Simulation summary

Task: estimate the optB88-vdW//rev-vdW-DF2 result for the reaction Si2H6* → SiH3SiH2* + H* on Si-terminated C54-TiSi2(111) precovered with 3.9 (Cp) per nm² (1.82 nm² cell) (remark: the same calculation in rev-vdW-DF2 missed its lab check on clean surfaces' barriers; the layer has a lower arrangement that the search missed; the saddle has no imaginary mode on a rigid slab; getting through the layer probably has a higher barrier; it binds differently on the clean surface; the clean surface's cell may differ in width).
Answer: transition-state destabilization relative to the clean surface, both energies referenced to the gas (positive = less stable) 0.93 eV

Q: What does ωB97M-V//ωB97X-D3(BJ) give for the gas-phase dissociation ScH(NMe2)2⁺ → Sc(NMe2)2⁺ + H (remark: not checked against measurements)?
A: The fragmentation energy at 0 K is 1.11 eV.

Task: estimate the DFT-PBEsol result for an interstitial Ar atom in cuprite Cu$_2$O (in the lowest form on its migration path) (remark: depends on the cell's size; not checked against measurements).
Answer: relaxation volume of the defect with charge 0 18.7 Å3

Task: estimate the DFT-HSE06 result for interstitial Co in zinc-blende InAs in F-43m (remark: a lower state may be missing; a charge may not be stable; this method missed its lab check on levels).
Answer: zero-phonon energy for electron capture at a centre of charge +2 0.25 eV

Task: estimate the r2SCAN+rVV10 result for polar orthorhombic (Pca21) HfO$_2$ with Nd on 6.25% of the cation sites and compensating vacancies on 1.56% of the O sites ((111) film at 0% biaxial strain, one quasi-random Hf30Nd2O63 cell, uniform polarization reversal with oxygen crossing the cation planes, through Pbcm).
Answer: average relative displacement of anions and cations on polarization reversal 0.696 Å and mean effective charge of an anion over its switching displacement -2.04 e

Task: estimate the harmonic transition-state theory on rev-vdW-DF2 result for the reaction Ru(cod)(CO)3* → Ru(cod)(CO)2* + CO* on Ru(0001) precovered with 7.5 NH per nm² (1.59 nm² cell, cod: 1,5-cyclooctadiene) (remark: this method missed its lab check on clean surfaces' barriers; it may split as it lands; the layer has a lower arrangement that the search missed; may be too fast, as any rise to the separated fragments isn't counted).
Answer: log10 of the forward rate constant in s⁻¹ at 200 °C 11.9, log10 of the forward rate constant in s⁻¹ at 300 °C 12.1 and log10 of the forward rate constant in s⁻¹ at 400 °C 12.2

Q: What does rev-vdW-DF2 give for the surface step ZrHCl$_3$* + H* → ZrCl$_3$* + H$_2$* on the Al-terminated (110) surface of D0_23 ZrAl$_3$ (remark: this method missed its lab check; a stray imaginary mode, so a lower structure may lie near; no saddle was found on the path)?
A: The ΔE$_{max}$ of the proposed path vs. separately adsorbed reactants is 1.05 eV.

Task: estimate the DFT-HSE06 result for substitutional Li on the Sc site in Al$_7$ScN$_8$ in No. 8 (an ordered alloy).
Answer: zero-phonon energy for electron capture at a centre of charge -1 3.36 eV, Franck–Condon relaxation energy on electron trapping by the -1 charge state 0.76 eV, average phonon energy ⟨ħω⟩ for electron trapping at a defect of charge -1 75 meV, lower bound to the Huang-Rhys S factor for electron capture at a centre in charge state -1 10.2, configuration-coordinate crossing-point barrier for electron capture by the -1 charge state 2.20 eV and PL band maximum ħω_max for radiative capture of a CBM electron in charge state -1 2.59 eV

Q: What does LDA on r2SCAN+rVV10 geometries give for a (001)-cut slab of θ-Al$_2$O$_3$ (C2/m) with 6 cationic layers and vacuum on both sides (indexed on a 11.8 × 2.9 × 5.6 Å cell, bare) (remark: not checked against measurements)?
A: The surface energy per unit area (mean of both faces) is 2.18 J/m² and the energy relative to the bulk α (corundum, R$\bar{3}$c) phase is 514.7 meV per cation.

Q: What does HSE06 on r2SCAN geometries give for an O atom (bonded to 3 In and 1 Ga at 2.11 to 2.19 Å) in amorphous indium gallium oxide with an atomic In:Ga ratio of 1:2 (defect-free, quenched sample 5) (remark: such values missed their lab check; a learned potential made the glass)?
A: The ¹⁷O quadrupolar coupling constant C_Q is 2.68 MHz.

Task: estimate the RPBE//rev-vdW-DF2 result for Mo(CH2CHCH2)Cp(CO)2 adsorbed on Mo(321) precovered with 10.8 O per nm² (1.67 nm² cell) (remark: the same calculation in rev-vdW-DF2 missed its lab check on clean surfaces; an adsorbed state may be short-lived; it may split as it lands).
Answer: adsorption energy E$_{ads}$ (negative = bound) 0.29 eV

Q: What does r2SCAN + Landauer transport give for the Ta-decorated Σ9 (221)[1$\bar{1}$0] symmetric tilt grain boundary in fcc Ir (substituting for Ir, 2.25 solute atoms per nm²) (remark: this method missed its lab check on pure metals' clean boundaries; may not be converged)?
A: The excess specific resistance relative to the clean boundary is 0.142 fΩ m², the RA product is 0.776 fΩ m², the R̄ is 60.3 % and the area-normalized Landauer conductance is 0.7769 ×10¹⁵ S/m².

Task: estimate the r2SCAN on HSE06 geometries result for substitutional Fe on the Si site in zinc-blende SiGe (an ordered alloy, charge -2, spin 2, about Td symmetry, nucleus: Ge with 4 Si at 2.40 Å, 8.21 Å from the atom with the most spin, mean of 24 alike) (remark: the isotropic part lacks core polarization).
Answer: a$_{iso}$(⁷³Ge) 0.93 MHz and ⁷³Ge dipolar hyperfine constant T (A∥ = a$_{iso}$ + 2T) -0.01 MHz

Task: estimate the RPBE on r2SCAN geometries result for Na diffusion via vacancies in Al$_2$Au in No. 225 (on Al's site, paired with a vacancy of Al) (remark: the same calculation in r2SCAN missed its lab check).
Answer: extrinsic diffusion activation energy (fixed vacancy concentration) 0.62 eV

Q: What does dielectric-dependent range-separated hybrid r2SCAN give for As_ad on free-standing ML 2H-WS$_2$?
A: The q at E$_F$ = E$_{VBM}$ + E$_g$/2 is 0.00 e, the highest stable charge state is 1 e and the minimum stable charge state is -1 e.

Q: What does DFT-PBEsol give for a 2-atom Mg cluster on bare Ge(100), with buckled dimers (p(2×2)) (lowest form found, unreacted with the surface) (remark: the same calculation in r2SCAN+rVV10 missed its lab check; may include a change of the surface itself; the flat form may be barely stable, or a saddle; the flat form isn't level)?
A: The island binding energy per atom with respect to well-separated adatoms (> 0 if bound) is 0.01 eV, the E_(N−1) + E$_1$ − E$_N$ (adsorbed clusters and isolated adatom) is 0.03 eV, the formation energy per atom with respect to bulk metal is -0.08 eV and the cluster binding energy per atom with respect to atoms in vacuum (> 0 if bound) is 1.80 eV.

Task: estimate the r2SCAN ΔSCF on r2SCAN+rVV10 geometries result for an O atom (bonded to H and C, and to Zn of the surface; donating an H bond to O) of intact adsorbed EtOH on pristine wurtzite ZnO(10$\bar{1}$0) (coverage 0.75 per nm²) (remark: not checked against measurements).
Answer: O 1s core-level shift relative to O bonded to H and C in gaseous EtOH -0.84 eV, initial-state part of the O 1s shift (relative to O bonded to H and C in gaseous EtOH) 1.32 eV and final-state (screening) part of the O 1s shift (relative to O bonded to H and C in gaseous EtOH) -2.16 eV

Task: estimate the TASK result for N on O's site near the interface of SiO2 on the polar faces of GaN (1.3 Å into the amorphous SiO2 from interface 1, the Ga face, (0001), of GaN against SiO2, at a site bonded to 1 Ga + 1 Si) (remark: one site in one model; includes a wider rearrangement of the stack; not converged with the cell's size; the same calculation in HSE06 missed its lab check).
Answer: defect transition level (+3/0) above E$_V$ of GaN 0.50 eV

Q: What does PBEsol on HSE06 geometries give for substitutional vanadium on the Ti site in anatase (TiO$_2$) (charge -1, spin 1, about C2v symmetry)?
A: The integrated spin density summed over all O sites is 0.04 electrons, the integrated spin density summed over all Ti sites is 0.52 electrons and the integrated spin density summed over all V sites is 1.44 electrons.

Task: estimate the transition-state theory with Eckart tunneling on r2SCAN-D4//ωB97X-D3(BJ) result for the gas-phase ligand exchange PtH2(MeCp)(CH3) + SiH4 → PtH3(MeCp) + SiH3CH3 (remark: not checked against measurements; a far lower saddle may exist).
Answer: base-10 logarithm of the limiting high-pressure rate constant k$_∞$ in cm³ molecule⁻¹ s⁻¹ at 100 °C -37.7, base-10 logarithm of the limiting high-pressure rate constant k$_∞$ in cm³ molecule⁻¹ s⁻¹ at 200 °C -32.6, base-10 logarithm of the limiting high-pressure rate constant k$_∞$ in cm³ molecule⁻¹ s⁻¹ at 300 °C -29.2 and base-10 logarithm of the limiting high-pressure rate constant k$_∞$ in cm³ molecule⁻¹ s⁻¹ at 400 °C -26.8

Task: estimate the transition-state theory on r2SCAN+rVV10 result for an individual V atom on an uncovered GaN(10$\bar{1}$0) substrate (remark: this method missed its lab check on barriers; a lower site may have been missed; the adatom is metastable, as it's lower once it enters or rearranges the surface; assumes that the spin changes freely along the path; functionals disagree on its spin).
Answer: jump rate per path along the easiest diffusion direction at 25 °C 1500 s⁻¹, jump rate per path along the easiest diffusion direction at 100 °C 140000 s⁻¹, jump rate per path along the easiest diffusion direction at 250 °C 2.4e+07 s⁻¹ and jump rate per path along the easiest diffusion direction at 400 °C 4.1e+08 s⁻¹

Q: What does r2SCAN on HSE06 geometries give for the Sn–Be complex ($\mathrm{Sn_{C}}$–$\mathrm{Be_{C}}$) in C in No. 227 (charge +1, spin 1/2, about Cs symmetry, nucleus: C with 4 C at 1.53 to 1.55 Å, 2.36 Å from the atom with the most spin, mean of 2 alike)?
A: The net unpaired spin inside the atomic Voronoi polyhedron is 0.018 electrons.

Task: estimate the PBEsol on HSE06 geometries result for Au on Si's site next to Bi on Si's site in diamond cubic Si in Fd-3m (charge +1, spin 3/2, about C3v symmetry, nucleus: Si with 4 Si at 2.34 to 2.36 Å, 3.91 Å from the atom with the most spin, mean of 6 alike) (remark: the ground state is unsure; not a gapped ground state in this method; the isotropic part lacks core polarization).
Answer: isotropic hyperfine constant a(²⁹Si) -2.86 MHz and A$_{dip}$(²⁹Si) (A∥ = A$_{iso}$ + 2A_dip) -1.21 MHz

Task: estimate the r2SCAN on HSE06 geometries result for the N–F complex ($\mathrm{N_{O}}$–$\mathrm{F_{O}}$) in monoclinic ZrO$_2$ (charge -1, spin 1/2, on the O site with 4 Zr at a mean 2.21 Å and the O site with 3 Zr at a mean 2.09 Å, about C1 symmetry, nucleus: Zr with 7 O at 2.05 to 2.30 Å, 3.3 Å from the atom with the most spin) (remark: hardly checked against measurements for such a metal; much of the isotropic part may be the PAW potential's error; the isotropic part is numerically unsure by about 3 MHz; the orbital term is left out, and may be large; the isotropic part lacks core polarization; in a test radical the isotropic part was over 25% off the all-electron value).
Answer: isotropic component of the ⁹¹Zr hyperfine tensor 12.4 MHz

Task: estimate the r2SCAN on HSE06 geometries result for N on C's site next to Ti on Si's site in 4H-SiC in P63mc (4H polytype, charge 0, spin 1/2, on the hexagonal site of C and the quasi-cubic site of Si, about Cs symmetry, nucleus: Ti with 3 C at 2.01 to 2.13 Å and 1 N at 2.11 Å, part of the defect and with the most spin) (remark: not checked against measurements).
Answer: ⁴⁷Ti quadrupolar coupling constant -25.7 MHz

Task: estimate the HSE06 on r2SCAN geometries result for an In atom (bonded to 5 O at 2.06 to 2.24 Å) (the lower in coupling of 2 such) in amorphous In-Ga oxide (In:Ga = 2:1) (defect-free, quenched sample 4) (remark: such values missed their lab check, which had only other elements; a learned potential made the glass).
Answer: ¹¹⁵In NQCC (C_Q) -206 MHz

Q: What does DD-PBE0 on HSE06 geometries give for substitutional Ca on the Ga site in β-Ga$_2$O$_3$ (charge 0, spin 1/2, on the Ga site with 6 O at a mean 2.00 Å, about C1 symmetry, nucleus: Ca with 6 O at 2.14 to 2.32 Å, part of the defect, 2.32 Å from the atom with the most spin) (remark: the isotropic part lacks core polarization)?
A: The ⁴³Ca Fermi-contact hyperfine constant is 2.20 MHz and the anisotropic ⁴³Ca hyperfine constant b (A∥ = a + 2b) is -0.46 MHz.

Q: What does HSE06 (partly with r2SCAN force constants) + T-matrix give for substitutional Hf on the Ga site in zinc-blende GaAs (neutral, 1 unpaired electron) (remark: not checked against measurements; leaves out scattering by the defect's spin or reorientation; from a small supercell, whose images affect the defect strongly; the force constants are rough)?
A: The lowest resonant phonon-scattering frequency, sharp or broad, from the scattering phase shifts is 1.5 THz.

Task: estimate the rev-vdW-DF2 result for surface SiH$_3$N(CH$_3$)$_2$ splitting into N(CH$_3$)$_2$ and SiH$_3$, all adsorbed, on Ni/Si-terminated NiSi(111) precovered with 1.9 acac per nm² (1.54 nm² cell, acac: acetylacetonate) (remark: this method missed its lab check on clean surfaces' barriers; no saddle, and the path may rise further).
Answer: highest energy on the proposed pathway, relative to the vapor-phase reactant 0.07 eV

Task: estimate the RPBE on rescaled PBEsol geometries result for the open [1$\bar{1}$00] step on the (0001) surface of Co in No. 194 (unreconstructed, one layer high) (remark: the same calculation in r2SCAN+rVV10 missed its lab check).
Answer: β/β$_{cp}$, with β$_{cp}$ the energy per length of the close-packed steps (A and B in turn) 1.10 and step formation energy β per unit length extrapolated to infinite terrace width from 2.5–6.1 Å wide terraces 169.1 meV/Å

Q: What does ωB97M-V/SMD//B3LYP-D4 give for the intermediate in the aqueous cleavage of the Si-O bond of Si(OH)3-OB(OH)2 (a cluster model of borosilicate glass) by water (helped by NH3) (3 further explicit waters, etchant at 1 mol/L, associative path; at this point: adduct)?
A: The Wiberg index of the scissile Si–O bond to the leaving group is 0.48, the q$_{IAO}$(central Si) is 1.87 e and the intrinsic atomic orbital (IAO) charge of the departing oxygen is -0.85 e.

Task: estimate the harmonic transition-state theory on r2SCAN+rVV10//rev-vdW-DF2 result for the reaction CH3C(CH2)CH2* → tmm* + H* on Hf/N-terminated HfN(100) (tmm: trimethylenemethane) (remark: the same calculation in rev-vdW-DF2 missed its lab check on barriers).
Answer: log10 of the forward rate constant in s⁻¹ at 200 °C 1.5, log10 of the forward rate constant in s⁻¹ at 300 °C 3.5, log10 of the forward rate constant in s⁻¹ at 400 °C 4.9 and 300 °C reverse rate constant per site at unit coverages, log10(k/s⁻¹) -1.2